Crystal & Symmetry & Functional & Remark & Result \\
\hline
trigonal ZrHf$_2$S$_3$Se$_3$ & P3m1 & MACE-MPA-0+D3(BJ) (machine-learned potential) & - & elastic stiffness c44 9.32 GPa; Hill-averaged Poisson ratio 0.209 \\
rhombohedral TlRbO$_2$ & R$\bar{3}$m & PET-OMAD-S (machine-learned potential) & - & elastic stiffness c44 29.35 GPa; Hill-averaged Poisson ratio 0.335; aggregate compressional wave velocity V$_P$ 3.820 km s⁻¹; transverse elastic wave velocity in the polycrystal 1.901 km s⁻¹; Debye temperature from elastic constants 248.9 K \\
rhombohedral AlIn$_6$As$_6$Sb & R3m & MACE-MPA-0 (machine-learned potential) & - & elastic stiffness c44 17.28 GPa; Hill-averaged Poisson ratio 0.324; theoretical Vickers hardness (H$_v$, empirical model) 3.028 GPa; aggregate compressional wave velocity V$_P$ 3.863 km s⁻¹; transverse elastic wave velocity in the polycrystal 1.971 km s⁻¹; Debye temperature from elastic constants 212.6 K \\
cubic CuNiTiMg & F$\bar{4}$3m & PBEsol & - & elastic stiffness c44 71.03 GPa; orientationally averaged unscreened plasma frequency 4.325 eV; bulk resistivity × MFP, directional mean 9.316 10⁻¹⁶ Ω m²; Hill-averaged Poisson ratio 0.317; aggregate compressional wave velocity V$_P$ 5.780 km s⁻¹; transverse elastic wave velocity in the polycrystal 2.994 km s⁻¹ \\
hexagonal GaBNAs & P$\bar{6}$m2 & rev-vdW-DF2 & - & elastic stiffness c44 6.40 GPa; Hill-averaged Poisson ratio 0.251 \\
Cd3Zn4Se7 & R3 & PET-OMat-S (machine-learned potential) & - & elastic stiffness c44 18.67 GPa; Hill-averaged Poisson ratio 0.313; aggregate compressional wave velocity V$_P$ 3.874 km s⁻¹; transverse elastic wave velocity in the polycrystal 2.021 km s⁻¹; Debye temperature from elastic constants 226.8 K \\
tetragonal WCaBa$_2$O$_6$ & I4/m & PET-OMAD-S (machine-learned potential) & - & elastic stiffness c44 32.04 GPa; Hill-averaged Poisson ratio 0.311; aggregate compressional wave velocity V$_P$ 5.236 km s⁻¹; transverse elastic wave velocity in the polycrystal 2.741 km s⁻¹; Debye temperature from elastic constants 373.2 K \\
rhombohedral Sn$_7$S$_3$Se$_4$ & R3m & PBEsol & - & elastic stiffness c44 51.15 GPa; Hill-averaged Poisson ratio 0.273; aggregate compressional wave velocity V$_P$ 4.110 km s⁻¹; transverse elastic wave velocity in the polycrystal 2.297 km s⁻¹; Debye temperature from elastic constants 259.9 K \\
tetragonal CoIr$_5$ & P4/mmm & PET-OMat-S (machine-learned potential) & - & elastic stiffness c44 231.7 GPa; highest phonon frequency at q = 0 for the cell used in the calculation 240.3 cm-1; Hill-averaged Poisson ratio 0.232; aggregate compressional wave velocity V$_P$ 5.260 km s⁻¹; transverse elastic wave velocity in the polycrystal 3.108 km s⁻¹; Debye temperature from elastic constants 426.1 K \\
Y2Zr3Zn2 & R3m & PBEsol & - & elastic stiffness c44 32.96 GPa; Hill-averaged Poisson ratio 0.294; aggregate compressional wave velocity V$_P$ 4.552 km s⁻¹; transverse elastic wave velocity in the polycrystal 2.457 km s⁻¹; Debye temperature from elastic constants 291.3 K \\
hexagonal Ca$_2$Li$_2$PAs & P$\bar{6}$m2 & MACE-MPA-0 (machine-learned potential) & - & elastic stiffness c44 34.52 GPa; Hill-averaged Poisson ratio 0.209; aggregate compressional wave velocity V$_P$ 5.815 km s⁻¹; transverse elastic wave velocity in the polycrystal 3.526 km s⁻¹; Debye temperature from elastic constants 425.6 K \\
trigonal Al$_3$GaIn$_2$P$_6$ & P3m1 & PET-OMat-S (machine-learned potential) & - & elastic stiffness c44 34.33 GPa; Hill-averaged Poisson ratio 0.265; theoretical Vickers hardness (H$_v$, empirical model) 6.022 GPa; aggregate compressional wave velocity V$_P$ 6.007 km s⁻¹; transverse elastic wave velocity in the polycrystal 3.395 km s⁻¹; Debye temperature from elastic constants 397.4 K \\
hexagonal Zn$_4$LaBa & P6/mmm & PET-OMat-S (machine-learned potential) & - & elastic stiffness c44 6.01 GPa; Hill-averaged Poisson ratio 0.348; aggregate compressional wave velocity V$_P$ 2.951 km s⁻¹; transverse elastic wave velocity in the polycrystal 1.426 km s⁻¹; Debye temperature from elastic constants 161.1 K \\
cubic SnAlPt & F$\bar{4}$3m & LDA & - & elastic stiffness c44 40.31 GPa; orientationally averaged unscreened plasma frequency 7.090 eV; bulk resistivity × MFP, directional mean 10.53 10⁻¹⁶ Ω m²; Hill-averaged Poisson ratio 0.371; aggregate compressional wave velocity V$_P$ 4.324 km s⁻¹; transverse elastic wave velocity in the polycrystal 1.955 km s⁻¹ \\
cubic Al$_2$Cd & Fm$\bar{3}$m & HSE06 & - & elastic stiffness c44 18.00 GPa; Hill-averaged Poisson ratio 0.442 \\
tetragonal ZnAg$_2$AsS$_4$ & I$\bar{4}$2m & PET-OMAD-S (machine-learned potential) & - & elastic stiffness c44 17.28 GPa; Hill-averaged Poisson ratio 0.450; aggregate compressional wave velocity V$_P$ 4.005 km s⁻¹; transverse elastic wave velocity in the polycrystal 1.206 km s⁻¹; Debye temperature from elastic constants 147.2 K \\
Ti2AuC & R-3m & MACE-MPA-0 (machine-learned potential) & - & elastic stiffness c44 56.30 GPa; Hill-averaged Poisson ratio 0.314; aggregate compressional wave velocity V$_P$ 4.964 km s⁻¹; transverse elastic wave velocity in the polycrystal 2.586 km s⁻¹; Debye temperature from elastic constants 356.1 K \\
tetragonal ScSi$_2$TaO$_8$ & I$\bar{4}$m2 & PET-OMAD-S (machine-learned potential) & - & elastic stiffness c44 107.3 GPa; Hill-averaged Poisson ratio 0.292; aggregate compressional wave velocity V$_P$ 8.167 km s⁻¹; transverse elastic wave velocity in the polycrystal 4.429 km s⁻¹; Debye temperature from elastic constants 674.8 K \\
rhombohedral ZrYN$_2$ & R$\bar{3}$m & MACE-MPA-0 (machine-learned potential) & - & elastic stiffness c44 136.8 GPa; Hill-averaged Poisson ratio 0.224; aggregate compressional wave velocity V$_P$ 7.631 km s⁻¹; transverse elastic wave velocity in the polycrystal 4.553 km s⁻¹; Debye temperature from elastic constants 632.6 K \\
Be2CdZnSe4 & P3m1 & MACE-MPA-0 (machine-learned potential) & - & elastic stiffness c44 19.20 GPa; Hill-averaged Poisson ratio 0.323; aggregate compressional wave velocity V$_P$ 4.463 km s⁻¹; transverse elastic wave velocity in the polycrystal 2.280 km s⁻¹; Debye temperature from elastic constants 271.6 K \\
Ca2IrH5 & I4mm & PET-OMAD-S (machine-learned potential) & - & elastic stiffness c44 34.43 GPa; Hill-averaged Poisson ratio 0.189; aggregate compressional wave velocity V$_P$ 4.564 km s⁻¹; transverse elastic wave velocity in the polycrystal 2.827 km s⁻¹; Debye temperature from elastic constants 413.2 K \\
TiVC & R-3m & SevenNet-0 (machine-learned potential) & - & elastic stiffness c44 44.82 GPa; Hill-averaged Poisson ratio 0.330; aggregate compressional wave velocity V$_P$ 6.824 km s⁻¹; transverse elastic wave velocity in the polycrystal 3.440 km s⁻¹; Debye temperature from elastic constants 499.3 K \\
tetragonal Al$_2$CuNi & I$\bar{4}$m2 & EAM (force field) & doubtful: it relaxed to a cell whose proportions differ from the given one's by over 8% & elastic stiffness c44 43.42 GPa; Hill-averaged Poisson ratio 0.348 \\
HgBe3S3Se & R3m & PET-OMAD-S (machine-learned potential) & - & elastic stiffness c44 38.19 GPa; Hill-averaged Poisson ratio 0.269; aggregate compressional wave velocity V$_P$ 5.176 km s⁻¹; transverse elastic wave velocity in the polycrystal 2.909 km s⁻¹; Debye temperature from elastic constants 373.2 K \\
rhombohedral Be$_5$STe$_4$ & R3m & MACE-MPA-0 (machine-learned potential) & - & elastic stiffness c44 30.72 GPa; Hill-averaged Poisson ratio 0.271; aggregate compressional wave velocity V$_P$ 4.865 km s⁻¹; transverse elastic wave velocity in the polycrystal 2.725 km s⁻¹; Debye temperature from elastic constants 324.8 K \\
rhombohedral Sn$_3$Si$_4$ & R$\bar{3}$m & PET-MAD-S 1.6 (machine-learned potential) & - & elastic stiffness c44 28.70 GPa; Hill-averaged Poisson ratio 0.276; theoretical Vickers hardness (H$_v$, empirical model) 4.881 GPa; aggregate compressional wave velocity V$_P$ 4.967 km s⁻¹; transverse elastic wave velocity in the polycrystal 2.761 km s⁻¹; Debye temperature from elastic constants 308.2 K \\
AgCu2Br4 & I-4 & PET-OMat-S (machine-learned potential) & - & elastic stiffness c44 9.27 GPa; Hill-averaged Poisson ratio 0.320; aggregate compressional wave velocity V$_P$ 2.151 km s⁻¹; transverse elastic wave velocity in the polycrystal 1.107 km s⁻¹; Debye temperature from elastic constants 121.6 K \\
Ga3AlBAs5 & R3m & PET-MAD-S 1.6 (machine-learned potential) & - & elastic stiffness c44 44.38 GPa; Hill-averaged Poisson ratio 0.231; theoretical Vickers hardness (H$_v$, empirical model) 7.250 GPa; aggregate compressional wave velocity V$_P$ 5.279 km s⁻¹; transverse elastic wave velocity in the polycrystal 3.121 km s⁻¹; Debye temperature from elastic constants 373.5 K \\
trigonal ZnBeHgTe$_3$ & P3m1 & PET-MAD-S 1.6 (machine-learned potential) & - & elastic stiffness c44 20.70 GPa; Hill-averaged Poisson ratio 0.290; aggregate compressional wave velocity V$_P$ 3.450 km s⁻¹; transverse elastic wave velocity in the polycrystal 1.875 km s⁻¹; Debye temperature from elastic constants 203.3 K \\
rhombohedral Ga$_5$In$_2$As$_6$Sb & R3m & PET-OMAD-S (machine-learned potential) & - & elastic stiffness c44 24.77 GPa; Hill-averaged Poisson ratio 0.279; theoretical Vickers hardness (H$_v$, empirical model) 4.455 GPa; aggregate compressional wave velocity V$_P$ 4.212 km s⁻¹; transverse elastic wave velocity in the polycrystal 2.331 km s⁻¹; Debye temperature from elastic constants 264.0 K \\
La4CuIn & P4/mmm & PBEsol & - & elastic stiffness c44 19.33 GPa; Hill-averaged Poisson ratio 0.321; aggregate compressional wave velocity V$_P$ 2.312 km s⁻¹; transverse elastic wave velocity in the polycrystal 1.188 km s⁻¹; Debye temperature from elastic constants 129.5 K \\
cubic AlNiMnW & F$\bar{4}$3m & PBEsol & - & elastic stiffness c44 120.0 GPa; Hill-averaged Poisson ratio 0.402 \\